Calculated properties

DFT-PBEsol run on monoclinic InRh4Ti2Hf (C2/m, No. 12) (remark: doubtful: the cell and its end members may not have kept one structure) finished: E_mix (ref. Hf3Rh4In and Ti3Rh4In, both R-3m) = 15.3 meV atom⁻¹